Computed values

DFT-r2SCAN predicts that a (12-32)-oriented rhombohedral Ca4SiO6 surface (R-3c) has a surface energy of 1.05 J/m².
DFT-r2SCAN gives a (103)-oriented orthorhombic Th5SiS4 surface (Immm) a surface energy of 1.12 J/m².
r2SCAN+rVV10 predicts that a (110)-oriented γ-barium pentafluoroaluminate surface (P21) has a surface energy of 0.65 J/m².
DFT-r2SCAN predicts that a (0001)-oriented rhombohedral PrGeO surface (R-3m) has a surface energy of 0.88 J/m².